Computed values

1. amorphous In-Ga oxide (In:Ga = 1:1), O atom (neighbours Ga at 1.86 Å (which has 5 O), Ga at 1.88 Å (6 O), In at 2.07 Å (4 O); 3.52 Å from the defect) at an O vacancy (charge 0; the missing O was bonded to 1 In and 3 Ga; nearest metals In at 1.5 Å, Ga at 1.6 Å, Ga at 2.7 Å, Ga at 2.7 Å and Ga at 3.1 Å): r2SCAN (remark: not checked against measurements; a learned potential made the glass; includes a lasting rearrangement of the glass; with the core hole its sign may differ) O 1s binding energy shift in the initial-state approximation, relative to the O mean in the pristine film -0.30 eV, defect-induced initial-state shift in the O 1s binding energy of the same atom -0.25 eV
2. low-density a-InGaZnO4 (ρ = 5.53 g/cm³), O atom (bonded to 1 In, 2 Ga and 1 Zn; to 1 In and 2 Ga without the defect; 3.09 Å from the defect) at interstitial H (charge -1; as a hydroxyl; nearest metals Ga at 2.4 Å, In at 2.8 Å, In at 2.8 Å, Ga at 2.9 Å and Zn at 2.9 Å): r2SCAN (remark: not checked against measurements; a learned potential made the glass; it may ionize in a larger cell; metals trap two of the electrons, and in HSE06 such forms are almost never as stable as charge +1; includes a lasting rearrangement of the glass; without the cell's charged background, about 0.2 eV higher per unit of positive charge; with the core hole its sign may differ) O 1s binding energy shift in the initial-state approximation, relative to the O mean in the pristine film 0.52 eV, defect-induced initial-state shift in the O 1s binding energy of the same atom -0.32 eV